Computed values

Crystal	Symmetry	Case	Theory	Result
alpha-As₂Se₃	-	platinum atom occupying an arsenic lattice site, occupying 4e with 3 Se neighbours at an average 2.42 Å	r2SCAN+rVV10	Bader charge of the Pt atom (defect charge +1) 0.13 e; Bader charge of the Pt atom (defect charge 0) 0.13 e; Bader charge of the Pt atom (defect charge -1) -0.01 e; Bader charge of the Pt atom (defect charge -3) -0.14 e
rhombohedral LiNbO₃	R3c, #161	platinum atom occupying a lithium lattice site	DFT-r2SCAN	Bader charge of the Pt atom (defect charge +5) 1.95 e; Bader charge of the Pt atom (defect charge +4) 1.81 e; Bader charge of the Pt atom (defect charge +3) 1.63 e; Bader charge of the Pt atom (defect charge +1) 0.94 e; Bader charge of the Pt atom (defect charge -1) 0.21 e; Bader charge of the Pt atom (defect charge -2) 0.20 e